First-principles data

According to r²SCAN+rVV10 with HSE06 band edges, a vacant Rb site (VRb) in Na3As-type Rb₃Sb (site 4f at 1/3 2/3 0.58, in the growth that favours it most) (remark: further charges may be stable) has a formation energy with Fermi level in mid gap of 0.65 eV.
According to r²SCAN+rVV10, the Ag–Sn antisite pair in SnAg₂TeS₂ (Imm2) (charge: 0) (remark: ends as another defect, in which an exchanged atom lies far from the site that it was given) has an energy to exchange two nearby atoms of 1.68 eV.
At the HSE06 level, a substitutional Si impurity at the P site (SiP) in Sr₃P₄ (Fdd2) (site 16b at 0.08 0.5 1.0) shows a transition level above valence band (+1/0) of 0.40 eV, a transition level below conduction band (+1/0) of 1.09 eV, a transition level above valence band (0/-1) of 0.84 eV and a transition level below conduction band (0/-1) of 0.65 eV.
At the r²SCAN+rVV10 with HSE06 band edges level, a substitutional Br impurity at the S site (BrS) in hexagonal GaS shows a zero phonon line (hole capture at charge 0) of 1.65 eV, a relaxation energy (hole capture at charge 0) of 0.64 eV, a mean phonon energy (hole capture at charge 0) of 21 meV, a lower bound on the Huang Rhys factor (hole capture at charge 0) of 30.4, a classical barrier to nonradiative capture (hole capture at charge 0) of 0.40 eV and an emission peak if radiative (hole capture at charge 0) of 1.01 eV.
According to r²SCAN+rVV10, the (100) face of ordered Cd₀.₂₅Zn₀.₇₅Se (P-4m2) (Zn₂Se₂ termination above CdZnSe₂, from the bulk band edges) has an electron affinity of 4.42 eV.
According to r2SCAN, Mo₃N₂ (R-3m) has a computed band gap of 0.00 eV.
According to HSE06, the (010) surface of Ba3CaO4 (Amm2) (ending in half a plane of Ba over O, from the bulk band edges) has an ionization potential of 3.38 eV.
At the r²SCAN with HSE06 band edges level, a substitutional N impurity at the Te site (NTe) in ZnCu₂SiTeS₃ (Cm) (in the growth that favours it most) shows a formation energy with Fermi level in mid gap of 2.36 eV.
According to r²SCAN with HSE06 band edges, C on Ga's site in TaPtGa (F-43m) (in the growth that favours it most) (remark: further charges may be stable) has a formation energy with Fermi level at valence band top (charge +1) of 4.69 eV, a formation energy with Fermi level at valence band top (charge 0) of 5.96 eV, a formation energy with Fermi level at valence band top (charge -1) of 6.86 eV, a formation energy with Fermi level at valence band top (charge -2) of 7.81 eV and a formation energy with Fermi level at valence band top (charge -3) of 8.90 eV.
According to r²SCAN+rVV10 with HSE06 band edges, a substitutional Ag impurity at the Cd site (AgCd) in K2NiF4-type CdRb₂Cl₄ has a transition level above valence band (+1/0) of 0.83 eV, a transition level below conduction band (+1/0) of 3.75 eV, a transition level above valence band (0/-1) of 1.88 eV and a transition level below conduction band (0/-1) of 2.71 eV.
According to r2SCAN, the (010) face of In₉Ni₄Y₁₁ (Cmmm) (2 In termination above 2 Y) has a surface energy of 1.26 J/m2.
According to r²SCAN+rVV10 with HSE06 band edges, H in an interstitial position (Hᵢ) in SnAg₂BaSeS₃ (P1) has a zero phonon line (hole capture at charge 0) of 0.62 eV and a relaxation energy (hole capture at charge 0) of 1.17 eV.
According to r2SCAN, the (100) surface of Gd2Si2O7 (Pnma) (ending in Si over 2 O, from the bulk band edges) has an ionization potential of 6.85 eV.
At the r²SCAN+rVV10 with HSE06 band edges level, a substitutional Ba impurity at the K site (BaK) in ZrKCsS₃ (C2/c) (in the growth that favours it most) (remark: further charges may be stable) shows a formation energy with Fermi level in mid gap of -0.11 eV.
At the r²SCAN+U level, fresnoite-type VBa₂Si₂O₈ shows a nearest neighbours (Si–O) of 1.59 Å, a nearest neighbours (V–O) of 1.63 Å and a nearest neighbours (Ba–O) of 2.66 Å.
According to HSE06, a defect pair of a vacant Hf site and a substitutional Si impurity at the Hf site (VHf–SiHf) in ordered Hf₀.₅Zr₀.₅O₂ (Pc) (an ordered alloy) (remark: Si_Hf–v_Hf(-4) may not be converged; some electrons of Si_Hf(-2) may be the host's own; v_Hf can rearrange into a lower defect) has a binding energy (positive if they attract) (Fermi level at the conduction band's bottom) of 0.03 eV.
At the r2SCAN level, Nb₄Sr₃O₁₂ (Im-3) shows a nearest neighbours (Nb–O) of 2.00 Å and a nearest neighbours (Sr–O) of 2.71 Å.
At the r2SCAN level, the (100) face of ordered Ge₀.₄₃₇₅Si₀.₅₆₂₅ (Pm) (Ge₃Si termination above GeSi₃ and, on the other side, Ge₂Si₂ termination above Ge₂Si₂, Ge₂Si₂ and GeSi₃) shows a mean surface energy of 1.31 J/m², an empty surface states below conduction bottom of 0.53 eV and a mean tensile surface stress averaged over directions of 0.6 N/m.
According to r2SCAN, the (101) face of In₃Rh₄Ti (I4/mmm) (In termination above Rh and Ti and, on the other side, Rh termination above In) has a mean surface energy of 1.72 J/m² and a mean tensile surface stress averaged over directions of 2.4 N/m.
According to r²SCAN+U, the (100) face of NiY₂BaO₅ (Immm) (NiY2BaO5 termination above NiY2BaO5, from the bulk band edges) has an electron affinity of 1.28 eV.
According to r²SCAN+U, the (11-1) surface of LaMoO4 (C2/c) (ending in half a plane of O over Mo, O, O, La, O, O, La, O, O, Mo, 2 O and Mo) has a surface energy of 0.86 J/m2.
According to r²SCAN+rVV10, the (001) face of BiIn₂Sb (I-42d) (half a plane of In termination above BiSb) has a tensile surface stress averaged over directions of 0.6 N/m.
According to r²SCAN with HSE06 band edges, V on Cu's site in CuAu-ordered CuInS2 (P-4m2) (remark: further charges may be stable) has a transition level above valence band (+2/+1) of 0.60 eV and a transition level below conduction band (+2/+1) of 0.53 eV.
At the r2SCAN level, a neutral vacant N site (VN) in Al₂Nb₃N (P4₁32) (N-rich) shows a unrelaxed formation energy of 3.47 eV and a change of net moment of 0.0 μB.
According to HSE06, the (010) face of TiO₂-II (Pbcn) (2 O termination above Ti, from the bulk band edges) has an ionization potential of 8.15 eV. When TiO2 (phase not stated) is measured, the ionisation energy is 7.3 eV.
According to r2SCAN, the (101) surface of YbFe2Ge2 (I4/mmm) (ending in Yb over Fe) has a work function of 2.59 eV.
According to r2SCAN, the (10-1) face of Ir₅Mn (P2/m) (half a plane of Mn termination above Ir) has a work function of 4.81 eV.
At the r²SCAN with HSE06 band edges level, a substitutional Li impurity at the Cd site (LiCd) in BeCdS₂ (I-42d) shows a transition level above valence band (+1/0) of 0.32 eV, a transition level below conduction band (+1/0) of 3.20 eV, a transition level above valence band (0/-1) of 0.48 eV and a transition level below conduction band (0/-1) of 3.05 eV.
According to r²SCAN with HSE06 band edges, interstitial H in CaO2 (C2/c) has a unpaired electrons (charge +1) of 0.00, a unpaired electrons (charge 0) of 1 and a unpaired electrons (charge -1) of 0.00.
According to r²SCAN+rVV10 with HSE06 band edges, a substitutional Fe impurity at the Ge site (FeGe) in Ba₂GeS₄ (Pnma) (in the growth that favours it most) (remark: The perfect crystal gains by a distortion that a defect or a carrier set off in another calculation, so it is probably unstable at 0 K, and these numbers are for the undistorted form) has a formation energy with Fermi level at valence band top (charge -4) of 11.67 eV.
At the r²SCAN+rVV10 with HSE06 band edges level, a substitutional Te impurity at the I site (TeI) in rhombohedral SbI₃ (in equilibrium with the phases into which the crystal would decompose) (remark: further charges may be stable) shows a formation energy with Fermi level in mid gap of 0.26 eV.
At the HSE06 level, the (011) face of orthorhombic GaLaO₃ (Pnma) (half a plane of O termination above half a plane of Ga, half a plane of O and LaO, from the bulk band edges) shows an electron affinity of 2.16 eV.